Within r2SCAN, tetragonal Cu4Sr2Ge3Sb [P-4m2] is found to have a principal EFG component Vzz at the Sr site of 2.14 ×10²¹ V/m², a Sr-site field-gradient asymmetry parameter of 0.26, an unsigned quadrupole coupling constant (QCC) of Sr of 15.8 MHz, a max. NQR freq. (Sr) of 2.61 MHz, a principal EFG component Vzz at the Sb site of -18.0 ×10²¹ V/m² and a Sb-site field-gradient asymmetry parameter of 0.00.
orthorhombic NiPrGe3 [Cmmm] was studied in r2SCAN, where its principal EFG component Vzz at the Ni site equals -4.11 ×10²¹ V/m², its Ni-site field-gradient asymmetry parameter equals 0.06, its unsigned quadrupole coupling constant (QCC) of Ni equals 16.1 MHz and its max. NQR freq. (Ni) equals 8.06 MHz.
Within r2SCAN, Ca3Rh2Ge4 [C2/m] is found to have a principal EFG component Vzz at the Rh site of -4.47 ×10²¹ V/m² and a Rh-site field-gradient asymmetry parameter of 0.76.
Within r2SCAN, tetragonal NiTaHf2 [P4/mmm] is found to have a principal EFG component Vzz at the Hf site of -3.73 ×10²¹ V/m², a Hf-site field-gradient asymmetry parameter of 0.00, an unsigned quadrupole coupling constant (QCC) of Hf of 304 MHz, a max. NQR freq. (Hf) of 65.2 MHz, a principal EFG component Vzz at the Ta site of -1.81 ×10²¹ V/m² and a Ta-site field-gradient asymmetry parameter of 0.00.
Within r2SCAN, NiCu5Zn2 [Pbam] is found to have a principal EFG component Vzz at the Ni site of -2.04 ×10²¹ V/m², a Ni-site field-gradient asymmetry parameter of 0.23, an unsigned quadrupole coupling constant (QCC) of Ni of 7.98 MHz, a max. NQR freq. (Ni) of 4.03 MHz, a principal EFG component Vzz at the Zn site of 0.82 ×10²¹ V/m² and a Zn-site field-gradient asymmetry parameter of 0.48.
Within r²SCAN+rVV10, monoclinic AsSeI [P2_1/c] is found to have a principal EFG component Vzz at the As site of -13.1 ×10²¹ V/m², an As-site field-gradient asymmetry parameter of 0.54, an unsigned quadrupole coupling constant (QCC) of As of 98.3 MHz, a max. NQR freq. (As) of 51.5 MHz, a principal EFG component Vzz at the Se site of -32.1 ×10²¹ V/m² and a Se-site field-gradient asymmetry parameter of 0.56.
Within r²SCAN+rVV10, triclinic GaPTeS3 [P1] is found to have a principal EFG component Vzz at the Ga site of 2.46 ×10²¹ V/m², a Ga-site field-gradient asymmetry parameter of 0.98, an unsigned quadrupole coupling constant (QCC) of Ga of 10.2 MHz, a max. NQR freq. (Ga) of 5.85 MHz, a principal EFG component Vzz at the P site of -1.74 ×10²¹ V/m² and a P-site field-gradient asymmetry parameter of 0.31.
tetragonal CuNa2RbS2 [I4/mmm] was studied in r²SCAN+rVV10, where its principal EFG component Vzz at the S site equals 3.59 ×10²¹ V/m², its S-site field-gradient asymmetry parameter equals 0.00, its unsigned quadrupole coupling constant (QCC) of S equals 6.03 MHz and its max. NQR freq. (S) equals 3.02 MHz.